Crystal & Space group & System & Method & Remark & Result \\
\hline
Ti-doped tetragonal ZrO2 (P42/nmc) with 6.25% of the cation sites substituted & - & clamped to the polar phase's (111) plane at -1% biaxial strain, in its own lowest orientation, one quasi-random Zr30Ti2O64 cell & r²SCAN+rVV10 & - & average Bader charge of Ti 2.33 e; average Bader charge of Zr 2.70 e; average Bader charge of O -1.34 e \\
monoclinic (P21/c) HfO2 with Ti on 6.25% of the cation sites & - & clamped to the polar phase's (111) plane at +1% biaxial strain, in its own lowest orientation, one quasi-random Hf30Ti2O64 cell & r²SCAN+rVV10 & the monoclinic phase is strongly distorted & average Bader charge of Ti 2.37 e; average Bader charge of Hf 2.73 e; average Bader charge of O -1.36 e \\
monoclinic Hf0.5Zr0.5O2, space group P21/c, with Ti substituted on 6.25% of the cation sublattice & - & clamped to the polar phase's (001) plane at -2% biaxial strain, in its own lowest orientation, one quasi-random Hf15Zr15Ti2O64 cell & r²SCAN+rVV10 & - & average Bader charge of Ti 2.35 e; average Bader charge of Hf 2.71 e; average Bader charge of Zr 2.68 e; average Bader charge of O -1.34 e \\
monoclinic ZrO2, space group P21/c, with Ti substituted on 25% of the cation sublattice & - & stress-free, one quasi-random Zr24Ti8O64 cell & r²SCAN+rVV10 & - & average Bader charge of Ti 2.35 e; average Bader charge of Zr 2.68 e; average Bader charge of O -1.30 e \\
monoclinic HfO2, space group P21/c, with Ti substituted on 12.5% of the cation sublattice & - & clamped to the polar phase's (001) plane at -2% biaxial strain, in its own lowest orientation, one quasi-random Hf28Ti4O64 cell & r²SCAN+rVV10 & - & average Bader charge of Ti 2.35 e; average Bader charge of Hf 2.71 e; average Bader charge of O -1.33 e \\
antipolar orthorhombic (Pbca) ZrO2 with Ti on 18.8% of the cation sites & - & stress-free, one quasi-random Zr26Ti6O64 cell & r²SCAN+rVV10 & - & average Bader charge of Ti 2.35 e; average Bader charge of Zr 2.69 e; average Bader charge of O -1.31 e \\
Ti-doped orthorhombic Pbcn Hf0.5Zr0.5O2 with 12.5% of cation sites doped & - & stress-free, one quasi-random Hf14Zr14Ti4O64 cell & r²SCAN+rVV10 & - & average Bader charge of Ti 2.38 e; average Bader charge of Hf 2.73 e; average Bader charge of Zr 2.70 e; average Bader charge of O -1.34 e \\
Ti2CN & No. 141 & - & r2SCAN & - & average Bader charge of Ti 1.80 e; average Bader charge of C -1.86 e; average Bader charge of N -1.74 e \\
Ti-doped tetragonal HfO2 (P42/nmc) with 12.5% of the cation sites substituted & - & stress-free, one quasi-random Hf28Ti4O64 cell & r²SCAN+rVV10 & the tetragonal cell is distorted, and is tetragonal only on average & average Bader charge of Ti 2.34 e; average Bader charge of Hf 2.74 e; average Bader charge of O -1.34 e \\
non-polar orthorhombic (Pbcn) Hf0.5Zr0.5O2 with Ti on 18.8% of the cation sites & - & stress-free, one quasi-random Hf13Zr13Ti6O64 cell & r²SCAN+rVV10 & - & average Bader charge of Ti 2.38 e; average Bader charge of Hf 2.73 e; average Bader charge of Zr 2.70 e; average Bader charge of O -1.33 e \\
Ti:ZrO2 in the antipolar Pbca phase, 3.12 cation% Ti & - & stress-free, one quasi-random Zr31TiO64 cell & r²SCAN+rVV10 & - & average Bader charge of Ti 2.36 e; average Bader charge of Zr 2.69 e; average Bader charge of O -1.34 e \\
monoclinic Hf0.5Zr0.5O2, space group P21/c, with Ti substituted on 3.12% of the cation sublattice & - & stress-free, one quasi-random Zr16Hf15TiO64 cell & r²SCAN+rVV10 & - & average Bader charge of Ti 2.35 e; average Bader charge of Hf 2.72 e; average Bader charge of Zr 2.68 e; average Bader charge of O -1.35 e \\